Relaxed structures from a DFT study of an N vacancy near the interface of Al2O3 on Al0.25Ga0.75N(0001)

They can include metastable forms and reference structures, such as a clean host or a free molecule. Learned potentials proposed many of the starting structures, and made any amorphous part.

A reaction's end (Al71Ga56H6N74O79, charge +1), relaxed in r2SCAN:
286
Lattice="11.4785 0 0 -0.4415 11.47 0 -0.3357 -0.4538 23.5157" pbc="T T T"
N 3.5 0.879 0.015
N 5.586 3.175 0.034
N 2.534 3.995 0.124
N 10.952 4.791 0.116
N 7.847 5.491 0.069
N 0.802 10.082 0.057
N 0.362 1.678 0.199
N 8.729 2.395 0.15
N 4.718 6.283 0.203
N 6.929 8.585 0.185
N 3.957 9.317 0.246
N 6.55 0.154 0.304
N 1.739 7.074 0.278
N 10.044 7.838 0.33
N 9.122 10.915 0.329
Al 5.193 1.451 0.701
Ga 2.19 2.172 0.709
Ga 10.479 3.003 0.743
Ga 7.355 3.715 0.68
Ga 2.57 10.605 0.734
Ga 4.33 4.457 0.756
Ga 1.222 5.249 0.798
Ga 9.573 5.996 0.807
Ga 6.544 6.758 0.777
Al 3.492 7.564 0.837
Ga 0.358 8.345 0.846
Al 5.674 9.828 0.848
Ga 10.962 11.332 0.797
Al 8.293 0.714 0.873
Ga 8.672 9.088 0.898
N 5.201 1.384 2.644
N 2.167 2.154 2.702
N 10.522 2.964 2.707
N 7.404 3.72 2.688
N 4.321 4.48 2.725
N 6.526 6.79 2.738
N 3.403 7.542 2.729
N 5.669 9.882 2.739
N 2.557 10.638 2.694
N 10.957 11.367 2.749
N 8.256 0.676 2.756
N 1.242 5.295 2.76
N 9.616 6.007 2.767
N 0.398 8.299 2.793
N 8.732 9.087 2.819
Al 6.521 0.171 3.321
Al 3.48 0.895 3.261
Ga 0.368 1.691 3.331
Ga 8.739 2.469 3.347
Ga 5.646 3.184 3.304
Ga 2.554 3.974 3.315
Ga 4.758 6.272 3.346
Ga 3.881 9.345 3.326
Ga 10.95 4.742 3.377
Ga 7.836 5.496 3.353
Al 1.686 7.038 3.368
Ga 10.073 7.8 3.377
Ga 6.959 8.57 3.398
Ga 0.815 10.107 3.382
Ga 9.174 10.886 3.389
N 6.552 0.159 5.227
N 3.481 0.824 5.159
N 0.345 1.726 5.332
N 8.794 2.471 5.313
N 5.646 3.205 5.274
N 2.544 3.955 5.303
N 10.928 4.702 5.346
N 7.814 5.538 5.313
N 4.797 6.291 5.315
N 1.667 7.026 5.272
N 10.04 7.835 5.334
N 3.859 9.355 5.283
N 0.834 10.127 5.338
N 7.001 8.55 5.355
N 9.197 10.84 5.353
Ga 2.186 2.118 5.73
Ga 8.304 0.675 5.919
Ga 5.216 1.409 5.863
Ga 7.418 3.73 5.909
Ga 4.319 4.49 5.89
Ga 1.215 5.252 5.944
Ga 9.604 6.026 5.92
Al 6.532 6.797 5.904
Ga 3.434 7.561 5.906
Ga 0.348 8.326 5.929
Al 8.744 9.084 5.925
Ga 5.646 9.853 5.899
Al 2.575 10.593 5.883
Ga -0.07 -0.077 5.968
Al 10.508 2.962 5.953
H 2.599 1.788 7.377
N 5.219 1.434 7.824
N 4.206 4.464 7.843
N 6.519 6.804 7.796
N 8.757 9.111 7.825
N 2.58 10.56 7.795
N -0.025 0.019 7.942
N 8.299 0.71 7.885
N 10.429 2.938 7.866
N 7.402 3.713 7.869
N 1.21 5.288 7.925
N 9.6 6.03 7.867
N 3.428 7.609 7.865
N 0.333 8.354 7.883
N 5.59 9.87 7.853
Ga 5.605 3.237 8.444
Ga 4.751 6.295 8.421
Ga 6.964 8.616 8.44
Ga 6.536 0.172 8.501
Ga 3.527 0.807 8.457
Al 8.693 2.467 8.47
H 1.468 2.768 8.548
Ga 10.876 4.745 8.524
Ga 7.827 5.531 8.474
Ga 1.659 7.106 8.512
Ga 10.051 7.806 8.514
Al 3.874 9.348 8.464
Ga 0.806 10.12 8.546
Ga 9.196 10.887 8.509
Al 2.516 4.143 8.59
Al 0.125 1.734 8.689
N 4.756 6.291 10.339
N 3.326 0.93 10.398
N 8.753 2.476 10.357
N 5.583 3.288 10.375
N 7.798 5.547 10.423
N 6.926 8.709 10.373
N 3.843 9.43 10.358
N 6.438 0.216 10.459
N 2.646 4.028 10.452
N 10.857 4.707 10.495
N 1.678 7.054 10.485
N 10.052 7.771 10.46
N 0.832 10.066 10.505
N 9.198 10.89 10.452
N 0.24 1.684 10.582
Ga 7.385 3.73 10.93
Ga 1.2 5.241 10.934
Ga 5.104 1.533 11.018
Al 4.385 4.585 11.023
Ga 6.493 6.88 10.968
Ga 3.483 7.614 10.984
Ga 8.732 9.113 11.014
Al 5.583 9.918 10.996
Ga 8.259 0.691 11.078
Ga 2.046 2.26 11.073
Al 10.409 2.959 11.107
Al 2.535 10.617 11.093
Ga -0.09 -0.19 11.23
Ga 9.52 6.028 11.192
Ga 0.324 8.276 11.164
H 8.286 0.671 12.61
O 1.153 5.008 12.745
O 6.591 7.361 12.73
O 5.324 9.925 12.732
O 4.706 2.03 12.829
O 7.318 3.366 12.754
O 4.748 4.781 12.772
O 3.868 7.495 12.781
O 9.061 8.964 12.831
O 10.375 3.004 12.911
O 2.587 10.822 12.877
O 1.854 2.438 12.989
O 8.992 6.112 13.02
O -0.254 10.716 13.009
O 0.228 7.879 13.057
Al 5.678 3.384 13.641
Al 8.148 7.653 13.571
Al 0.491 3.587 13.698
Al 5.318 8.315 13.708
Al 8.725 2.862 13.788
Al 3.989 6.056 13.813
Al 0.831 6.388 13.816
Al 4.152 10.761 13.837
Al 3.3 2.167 13.99
Al 10.564 9.183 13.976
Al 1.133 11.158 14.199
O 8.687 1.277 14.627
O -0.369 5.345 14.608
O 2.409 6.18 14.665
O 5.545 0.421 14.816
O 4.149 3.521 14.847
Al 9.33 5.71 14.815
O 6.965 8.575 14.763
O 5.101 6.798 14.924
O 4.23 9.326 14.866
O 3.1 0.675 14.984
O 9.609 7.608 14.992
O 0.439 0.81 15.066
O 6.705 2.915 15.082
O 9.025 3.961 15.082
O 0.751 9.649 15.128
O 9.473 10.199 15.132
Al 10.167 0.452 15.27
O 0.872 3.36 15.418
Al 7.048 1.086 15.45
O 7.52 5.861 15.529
Al 8 9.555 15.862
Al 6.511 7.246 16.022
Al 7.495 4.147 16.198
Al -0.116 4.75 16.349
Al 4.516 0.761 16.364
Al 2.357 6.362 16.436
O 7.261 11.02 16.425
Al 0.553 1.936 16.568
Al 4.342 3.864 16.592
Al 4.031 9.041 16.56
O 2.519 8.11 16.742
O 10.307 1.292 16.789
O 9.745 5.701 16.827
Al 0.992 9.12 16.784
O 0.733 6.167 16.87
Al 9.652 7.483 16.923
O 6.149 1.354 17.046
O 7.988 8.173 16.987
O 3.804 2.268 17.13
O 5.924 4.424 17.228
O 5.311 7.959 17.227
O 3.262 5.116 17.294
O 10.807 8.791 17.308
O 3.954 10.67 17.303
O -0.206 3.419 17.561
O 8.485 3.711 17.68
Al 7.155 0.305 17.95
O 1.51 1.327 18.002
Al 9.605 2.392 17.965
O 1.573 9.813 18.37
Al 9.076 5.256 18.569
O 8.483 1.117 18.665
Al 3.262 2.235 18.815
O 9.727 7.126 18.874
Al 5.069 7.584 18.948
Al 10.274 9.212 18.986
Al 1.519 -0.082 19.109
Al 5.888 4.547 19.054
O 5.897 10.712 19.098
O 2.104 3.594 19.218
Al 2.923 5.223 19.25
O 8.678 10.026 19.21
Al 4.083 10.573 19.222
O -0.633 10.925 19.19
Al 0.277 3.365 19.345
O 4.647 5.92 19.305
O 3.745 8.732 19.271
O 1.686 6.564 19.356
O 3.398 0.529 19.478
O 10.556 2.065 19.489
O 4.787 3.189 19.525
O 10.641 4.847 19.506
Al 1.948 8.367 19.527
Al 9.845 0.393 19.569
O 7.523 5.13 19.577
Al -0.179 6.578 19.7
Al 7.105 9.606 19.724
O 6.501 8.009 19.804
O 0.123 8.433 19.956
O 1.582 -0.347 21.026
O 6.711 1.984 21.217
O 0.543 3.522 21.226
O 3.038 5.04 21.178
O 3.986 10.529 21.195
O 9.293 0.523 21.296
O 2.05 8.582 21.349
O 3.404 2.203 21.433
Al 5.225 2.846 21.408
O 5.791 4.67 21.419
Al 3.183 0.374 21.544
O 8.929 3.764 21.472
Al 7.587 5.042 21.509
O 10.824 6.289 21.466
O 7.229 9.673 21.498
O 8.02 6.835 21.606
O 4.827 7.55 21.595
O 10.016 9.19 21.617
Al 0.472 9.511 21.622
Al 10.588 4.464 21.709
Al 6.627 7.985 21.75
Al 8.331 2.032 21.764
Al 2.237 3.553 21.752
Al 4.469 5.807 21.848
Al 3.675 8.915 21.895
Al 9.628 7.454 22.016
Al 8.744 10.389 22.023
H 0.019 1.203 22.692
H 6.248 -0.326 22.793
H 1.366 6.642 22.772

A reaction's end (Al71Ga56H6N74O79, charge +1), relaxed in HSE06:
286
Lattice="11.4785 0 0 -0.4415 11.47 0 -0.3357 -0.4538 23.5157" pbc="T T T"
N 3.495 0.886 0.019
N 5.582 3.181 0.048
N 2.534 3.999 0.124
N 10.955 4.791 0.127
N 7.847 5.495 0.075
N 0.803 10.091 0.07
N 0.363 1.682 0.212
N 8.732 2.4 0.162
N 4.714 6.29 0.21
N 6.926 8.593 0.19
N 6.543 0.163 0.318
N 1.736 7.079 0.29
N 10.043 7.843 0.334
N 3.95 9.328 0.252
N 9.122 10.922 0.334
Al 5.182 1.458 0.718
Ga 2.189 2.179 0.721
Ga 7.354 3.719 0.684
Ga 10.484 3.003 0.761
Ga 4.324 4.464 0.765
Ga 1.226 5.251 0.81
Ga 9.575 5.999 0.809
Ga 6.543 6.764 0.776
Al 3.489 7.573 0.844
Ga 2.569 10.62 0.751
Ga 10.962 11.342 0.814
Al 8.29 0.718 0.881
Ga 0.358 8.352 0.853
Ga 8.67 9.094 0.899
Al 5.668 9.835 0.854
N 5.183 1.393 2.664
N 2.163 2.166 2.705
N 10.527 2.963 2.725
N 7.406 3.726 2.69
N 4.318 4.49 2.733
N 6.527 6.799 2.736
N 3.4 7.558 2.734
N 5.663 9.889 2.744
N 2.553 10.661 2.714
N 8.25 0.681 2.762
N 1.245 5.295 2.772
N 9.618 6.011 2.77
N 0.396 8.306 2.799
N 8.73 9.092 2.82
N 10.955 11.378 2.765
Al 6.511 0.18 3.324
Al 3.458 0.922 3.308
Ga 8.74 2.473 3.348
Ga 5.646 3.193 3.303
Ga 2.556 3.967 3.343
Ga 7.836 5.503 3.35
Ga 4.757 6.286 3.34
Ga 3.872 9.363 3.334
Ga 0.386 1.7 3.369
Ga 10.952 4.744 3.382
Al 1.685 7.043 3.37
Ga 10.071 7.805 3.377
Ga 6.956 8.579 3.394
Ga 0.812 10.115 3.391
Ga 9.17 10.891 3.39
N 6.539 0.172 5.229
N 3.448 0.867 5.218
N 8.791 2.472 5.314
N 5.654 3.217 5.268
N 2.558 3.96 5.319
N 7.818 5.546 5.31
N 4.802 6.32 5.304
N 1.668 7.032 5.276
N 10.039 7.835 5.334
N 6.994 8.565 5.349
N 3.846 9.378 5.29
N 0.825 10.129 5.345
N 0.36 1.73 5.362
N 10.931 4.7 5.354
N 9.186 10.842 5.353
Ga 8.292 0.677 5.916
Ga 5.205 1.427 5.869
Al 10.51 2.951 5.944
Ga 7.422 3.738 5.899
Ga 4.339 4.515 5.862
Ga 1.228 5.248 5.927
Ga 9.608 6.026 5.916
Al 6.538 6.811 5.895
Ga 3.434 7.581 5.903
Ga 0.347 8.328 5.927
Al 8.738 9.083 5.916
Ga 5.636 9.867 5.897
Al 2.559 10.618 5.899
Ga -0.08 -0.075 5.96
Ga 2.188 2.151 5.969
N 5.181 1.459 7.823
N 4.31 4.545 7.813
N 6.545 6.824 7.788
N 8.743 9.084 7.819
N 5.578 9.88 7.849
N 2.554 10.615 7.804
N -0.085 -0.057 7.936
N 8.273 0.703 7.886
N 10.423 2.904 7.864
N 7.412 3.724 7.858
N 1.245 5.238 7.918
N 9.618 6.013 7.865
N 3.428 7.635 7.864
N 0.337 8.332 7.882
Ga 3.371 0.981 8.37
H 1.572 2.573 8.371
Ga 5.622 3.244 8.428
Ga 4.787 6.354 8.414
Ga 6.951 8.626 8.434
Ga 6.483 0.189 8.494
Al 8.667 2.464 8.456
Al 2.669 4.217 8.534
Ga 10.884 4.723 8.519
Ga 7.837 5.536 8.467
Ga 1.67 7.095 8.504
Ga 10.053 7.793 8.509
Al 3.851 9.398 8.457
Ga 0.808 10.104 8.544
Ga 9.137 10.842 8.502
Al -0.072 1.586 8.73
H 1.077 3.015 8.874
N 8.752 2.472 10.341
N 4.757 6.292 10.332
N 3.309 0.932 10.39
N 5.585 3.285 10.361
N 2.648 3.996 10.389
N 7.798 5.545 10.417
N 6.919 8.709 10.368
N 3.835 9.432 10.352
N 9.184 10.88 10.449
N 6.426 0.219 10.452
N 10.861 4.695 10.486
N 1.683 7.037 10.473
N 10.05 7.763 10.455
N 0.826 10.049 10.504
N 0.226 1.655 10.58
Ga 7.382 3.727 10.921
Ga 1.209 5.221 10.908
Ga 5.08 1.528 10.99
Al 4.393 4.578 11.007
Ga 6.494 6.88 10.966
Ga 3.485 7.618 10.973
Ga 8.724 9.1 11.014
Al 5.572 9.92 10.987
Ga 8.245 0.69 11.063
Ga 2.05 2.232 11.084
Al 10.402 2.955 11.106
Al 2.532 10.628 11.076
Ga 9.519 6.022 11.186
Ga 0.327 8.258 11.158
Ga -0.542 11.243 11.239
H 8.292 0.701 12.6
O 7.312 3.364 12.742
O 1.158 4.998 12.722
O 6.6 7.363 12.725
O 5.32 9.923 12.724
O 4.702 2.026 12.813
O 4.733 4.769 12.762
O 3.879 7.496 12.767
O 9.069 8.952 12.827
O 10.368 3 12.903
O 2.582 10.819 12.869
O 1.854 2.443 12.982
O 8.996 6.11 13.015
O 0.235 7.864 13.049
O -0.254 10.701 13.013
Al 5.674 3.366 13.632
Al 8.155 7.645 13.571
Al 0.479 3.594 13.694
Al 5.325 8.317 13.7
Al 8.707 2.855 13.788
Al 4.001 6.062 13.797
Al 0.841 6.374 13.802
Al 4.146 10.758 13.829
Al 3.304 2.153 13.979
Al 10.569 9.169 13.978
Al 1.134 11.141 14.201
O 8.692 1.266 14.621
O -0.362 5.327 14.585
O 2.421 6.17 14.646
O 5.544 0.42 14.807
O 4.162 3.495 14.846
Al 9.335 5.705 14.811
O 6.973 8.571 14.757
O 5.109 6.801 14.911
O 4.239 9.326 14.861
O 3.105 0.663 14.974
O 9.615 7.601 14.988
O 0.446 0.794 15.072
O 6.722 2.907 15.065
O 9.023 3.96 15.071
O 0.749 9.631 15.127
O 9.48 10.193 15.128
Al 10.172 0.445 15.267
Al 7.051 1.073 15.439
O 0.857 3.348 15.41
O 7.523 5.859 15.531
Al 8.01 9.546 15.852
Al 6.516 7.247 16.013
Al 7.501 4.143 16.192
Al -0.111 4.742 16.339
Al 4.523 0.753 16.357
Al 2.369 6.353 16.419
O 7.267 11.01 16.413
Al 0.553 1.93 16.567
Al 4.348 3.848 16.591
Al 4.036 9.036 16.554
O 2.527 8.102 16.729
O 10.311 1.296 16.779
O 9.755 5.692 16.812
O 0.742 6.164 16.831
Al 0.993 9.097 16.78
Al 9.653 7.471 16.922
O 6.158 1.341 17.031
O 7.994 8.169 16.977
O 3.812 2.255 17.135
O 5.929 4.407 17.225
O 5.315 7.954 17.223
O 3.266 5.106 17.284
O 10.807 8.779 17.309
O 3.958 10.664 17.3
O -0.198 3.417 17.56
O 8.493 3.71 17.674
Al 7.163 0.292 17.937
O 1.51 1.327 18.006
Al 9.612 2.39 17.959
O 1.565 9.801 18.365
Al 9.082 5.246 18.567
O 8.49 1.106 18.65
Al 3.263 2.232 18.818
O 9.726 7.103 18.86
Al 5.066 7.587 18.946
Al 10.284 9.221 18.981
Al 1.524 -0.087 19.106
Al 5.888 4.546 19.05
O 5.902 10.71 19.093
O 2.107 3.592 19.223
Al 2.926 5.221 19.248
O 8.685 10.02 19.222
Al 4.084 10.568 19.219
O -0.632 10.93 19.19
Al 0.277 3.364 19.345
O 4.648 5.92 19.295
O 1.679 6.561 19.349
O 3.739 8.731 19.268
O 3.396 0.523 19.475
O 10.553 2.067 19.485
O 4.787 3.193 19.529
O 10.645 4.842 19.503
Al 1.941 8.364 19.53
Al 9.845 0.396 19.571
O 7.524 5.119 19.577
Al -0.188 6.573 19.702
Al 7.108 9.61 19.733
O 6.489 8.02 19.812
O 0.113 8.426 19.959
O 1.585 -0.351 21.024
O 6.714 2.005 21.233
O 0.545 3.527 21.226
O 3.042 5.042 21.177
O 3.981 10.527 21.192
O 9.288 0.527 21.297
O 2.043 8.581 21.349
O 3.406 2.202 21.432
Al 5.224 2.856 21.416
O 5.788 4.678 21.427
Al 3.182 0.373 21.547
O 8.932 3.768 21.484
Al 7.586 5.043 21.513
O 10.81 6.285 21.465
O 7.234 9.674 21.503
O 8.014 6.84 21.61
O 4.821 7.554 21.602
O 10.021 9.193 21.631
Al 0.472 9.516 21.632
Al 10.59 4.463 21.721
Al 8.331 2.039 21.779
Al 2.24 3.555 21.75
Al 6.622 7.99 21.756
Al 4.466 5.81 21.857
Al 3.667 8.918 21.898
Al 9.623 7.457 22.021
Al 8.747 10.393 22.028
H 0.016 1.207 22.708
H 6.24 -0.314 22.809
H 1.368 6.645 22.786

A reaction's end (Al71Ga56H6N74O79, charge +1), relaxed in HSE06:
286
Lattice="11.4785 0 0 -0.4415 11.47 0 -0.3357 -0.4538 23.5157" pbc="T T T"
N 3.498 0.879 0.017
N 5.584 3.177 0.041
N 2.534 3.994 0.122
N 10.953 4.791 0.12
N 7.846 5.491 0.075
N 0.802 10.083 0.061
N 0.363 1.679 0.208
N 8.73 2.396 0.157
N 4.717 6.284 0.206
N 6.928 8.586 0.189
N 3.955 9.319 0.247
N 6.548 0.154 0.31
N 1.738 7.076 0.284
N 10.043 7.84 0.332
N 9.122 10.916 0.328
Al 5.191 1.452 0.704
Ga 2.191 2.173 0.712
Ga 10.48 3.004 0.748
Ga 7.354 3.715 0.683
Ga 2.57 10.607 0.735
Ga 4.327 4.459 0.758
Ga 1.224 5.25 0.799
Ga 9.573 5.997 0.807
Ga 6.543 6.76 0.778
Al 3.492 7.566 0.841
Ga 0.358 8.346 0.849
Ga 10.961 11.333 0.8
Al 8.293 0.714 0.877
Ga 8.671 9.09 0.898
Al 5.672 9.829 0.851
N 5.199 1.386 2.647
N 2.166 2.156 2.706
N 10.521 2.965 2.711
N 7.403 3.721 2.69
N 4.321 4.482 2.726
N 6.525 6.792 2.74
N 3.403 7.545 2.732
N 5.668 9.881 2.741
N 2.556 10.64 2.695
N 8.257 0.676 2.759
N 1.241 5.295 2.761
N 9.615 6.008 2.767
N 0.396 8.301 2.795
N 8.731 9.087 2.82
N 10.956 11.367 2.752
Al 6.52 0.171 3.32
Al 3.479 0.895 3.263
Ga 0.366 1.692 3.332
Ga 8.738 2.47 3.347
Ga 5.645 3.185 3.304
Ga 2.555 3.977 3.317
Ga 4.758 6.273 3.347
Ga 3.879 9.348 3.327
Ga 10.95 4.744 3.378
Ga 7.835 5.498 3.353
Al 1.685 7.04 3.368
Ga 10.072 7.801 3.378
Ga 6.96 8.571 3.398
Ga 0.815 10.109 3.384
Ga 9.174 10.884 3.39
N 6.551 0.161 5.226
N 3.479 0.827 5.162
N 0.345 1.727 5.332
N 8.792 2.472 5.313
N 5.645 3.206 5.274
N 2.545 3.957 5.303
N 10.928 4.705 5.346
N 7.814 5.539 5.313
N 4.796 6.293 5.315
N 1.667 7.027 5.273
N 10.041 7.835 5.334
N 3.858 9.357 5.284
N 0.833 10.129 5.34
N 7 8.552 5.355
N 9.198 10.841 5.354
Ga 2.184 2.121 5.723
Ga 8.304 0.676 5.917
Ga 5.216 1.41 5.861
Al 10.507 2.963 5.95
Ga 7.417 3.732 5.908
Ga 4.319 4.491 5.89
Ga 1.215 5.252 5.943
Ga 9.603 6.028 5.921
Al 6.532 6.798 5.904
Ga 3.434 7.563 5.906
Ga 0.348 8.328 5.929
Al 8.744 9.085 5.925
Ga 5.645 9.855 5.897
Al 2.574 10.594 5.883
Ga -0.07 -0.075 5.97
H 2.592 1.802 7.385
N 5.217 1.435 7.822
N 4.208 4.467 7.843
N 6.519 6.805 7.796
N 8.756 9.113 7.826
N 2.579 10.563 7.794
N -0.027 0.02 7.943
N 8.299 0.711 7.883
N 10.43 2.939 7.863
N 7.4 3.716 7.867
N 1.211 5.289 7.924
N 9.601 6.029 7.867
N 3.428 7.609 7.864
N 0.333 8.355 7.883
N 5.59 9.872 7.85
Ga 5.604 3.237 8.442
Ga 4.752 6.297 8.42
Ga 6.963 8.618 8.435
Ga 6.535 0.174 8.498
Ga 3.53 0.805 8.456
Al 8.693 2.469 8.464
Ga 10.879 4.743 8.522
Ga 7.828 5.532 8.472
Ga 1.66 7.107 8.511
Ga 10.051 7.806 8.511
Al 3.874 9.349 8.459
Ga 0.807 10.12 8.546
Ga 9.195 10.889 8.507
H 1.463 2.772 8.56
Al 2.519 4.148 8.591
Al 0.118 1.733 8.692
N 8.752 2.483 10.348
N 4.758 6.292 10.338
N 3.325 0.933 10.394
N 5.583 3.288 10.373
N 7.796 5.549 10.421
N 6.927 8.712 10.368
N 3.842 9.431 10.353
N 6.438 0.219 10.455
N 2.645 4.03 10.451
N 10.857 4.71 10.492
N 1.679 7.054 10.483
N 10.052 7.773 10.457
N 0.832 10.065 10.504
N 9.2 10.892 10.45
N 0.239 1.684 10.584
Ga 7.383 3.733 10.927
Ga 1.199 5.242 10.934
Ga 5.103 1.534 11.014
Al 4.386 4.585 11.022
Ga 6.494 6.884 10.966
Ga 3.484 7.615 10.978
Ga 8.732 9.115 11.01
Al 5.581 9.92 10.991
Ga 8.262 0.697 11.066
Ga 2.045 2.262 11.071
Al 10.408 2.963 11.102
Al 2.536 10.621 11.089
Ga -0.088 -0.19 11.227
Ga 9.518 6.031 11.188
Ga 0.325 8.274 11.163
H 8.296 0.701 12.603
O 7.314 3.368 12.75
O 1.141 5.006 12.745
O 6.597 7.374 12.724
O 5.318 9.929 12.727
O 4.709 2.027 12.823
O 4.741 4.776 12.776
O 3.876 7.499 12.773
O 9.069 8.964 12.827
O 10.371 3.006 12.906
O 2.587 10.825 12.873
O 1.86 2.441 12.988
O 8.992 6.121 13.018
O -0.248 10.716 13.007
O 0.231 7.876 13.056
Al 5.677 3.376 13.641
Al 8.153 7.658 13.569
Al 0.486 3.583 13.694
Al 5.323 8.321 13.702
Al 8.715 2.863 13.788
Al 3.997 6.067 13.806
Al 0.83 6.384 13.818
Al 4.148 10.763 13.836
Al 3.307 2.155 13.984
Al 10.569 9.186 13.972
Al 1.132 11.152 14.201
O 8.692 1.277 14.624
O -0.374 5.352 14.608
O 2.416 6.178 14.656
O 5.547 0.422 14.812
Al 9.326 5.715 14.813
O 6.971 8.578 14.759
O 4.159 3.498 14.852
O 5.107 6.808 14.915
O 4.236 9.329 14.864
O 3.108 0.663 14.976
O 9.601 7.611 14.993
O 0.445 0.804 15.074
O 6.717 2.913 15.076
O 9.02 3.968 15.075
O 0.748 9.643 15.129
O 9.481 10.202 15.126
Al 10.171 0.454 15.269
Al 7.053 1.081 15.444
O 0.848 3.357 15.414
O 7.519 5.864 15.54
Al 8.012 9.552 15.852
Al 6.514 7.254 16.015
Al 7.5 4.148 16.197
Al -0.121 4.749 16.344
Al 4.525 0.754 16.361
Al 2.363 6.353 16.429
O 7.272 11.017 16.414
Al 0.55 1.937 16.571
Al 4.348 3.85 16.596
Al 4.032 9.036 16.556
O 2.521 8.104 16.734
O 10.31 1.298 16.785
O 9.746 5.7 16.827
Al 0.99 9.106 16.781
O 0.739 6.16 16.856
Al 9.646 7.479 16.925
O 6.157 1.342 17.038
O 7.989 8.179 16.984
O 3.811 2.255 17.137
O 5.927 4.41 17.231
O 5.311 7.955 17.226
O 3.266 5.107 17.289
O 10.806 8.782 17.31
O 3.957 10.664 17.301
O -0.203 3.421 17.564
O 8.491 3.711 17.678
Al 7.164 0.292 17.939
O 1.509 1.331 18.011
Al 9.609 2.392 17.964
O 1.567 9.805 18.366
Al 9.079 5.25 18.57
O 8.489 1.108 18.655
Al 3.258 2.231 18.817
O 9.726 7.116 18.871
Al 5.066 7.586 18.947
Al 10.28 9.215 18.986
Al 1.521 -0.086 19.108
Al 5.886 4.546 19.054
O 5.902 10.708 19.092
O 2.105 3.592 19.226
Al 2.925 5.22 19.25
O 8.683 10.022 19.224
Al 4.084 10.569 19.217
O -0.633 10.927 19.192
Al 0.276 3.364 19.346
O 4.647 5.92 19.301
O 3.741 8.732 19.27
O 1.682 6.562 19.355
O 3.395 0.523 19.477
O 10.552 2.066 19.489
O 4.784 3.193 19.53
O 10.641 4.844 19.511
Al 1.944 8.366 19.528
Al 9.845 0.394 19.57
O 7.523 5.122 19.579
Al -0.184 6.575 19.701
Al 7.106 9.607 19.73
O 6.492 8.016 19.811
O 0.12 8.429 19.96
O 1.584 -0.352 21.024
O 6.712 1.999 21.227
O 0.544 3.525 21.226
O 3.042 5.039 21.178
O 3.983 10.526 21.191
O 9.287 0.525 21.297
O 2.047 8.581 21.348
O 3.405 2.199 21.432
Al 5.223 2.853 21.411
O 5.789 4.674 21.424
Al 3.183 0.37 21.542
O 8.93 3.765 21.482
Al 7.585 5.04 21.513
O 10.816 6.287 21.466
O 7.23 9.671 21.501
O 8.015 6.836 21.611
O 4.824 7.55 21.599
O 10.018 9.19 21.625
Al 0.473 9.511 21.624
Al 2.239 3.552 21.747
Al 10.588 4.464 21.711
Al 8.329 2.036 21.773
Al 6.624 7.986 21.754
Al 4.468 5.808 21.852
Al 3.672 8.914 21.893
Al 9.624 7.455 22.018
Al 8.745 10.389 22.022
H 0.018 1.204 22.703
H 6.25 -0.327 22.802
H 1.37 6.647 22.781
